DFT results

SevenNet-0+D3(BJ) (machine-learned potential) gives Al₃InP₄S₁₂Se₄ (space group No. 1) a Hill-averaged shear modulus G_H of 10.24 GPa, a Young's modulus (Voigt–Reuss–Hill average) of 27.20 GPa, a ν (Hill average) of 0.328, a longitudinal sound velocity v_l (polycrystalline) of 3.570 km s⁻¹, a transverse elastic wave velocity in the polycrystal of 1.807 km s⁻¹ and a θ_D^el of 213.6 K. r²SCAN predicts that AuCu2GaS4 (space group I-42m) (-2% biaxial strain in the (001) plane) has a mean density of states in a window of roughly ±0.2 eV centred on E_F of 0.643 states/eV per atom, an elastic strain energy of 3.081 meV atom⁻¹ and a mean in-plane stress σ_∥ (positive = tensile) of -1.339 GPa.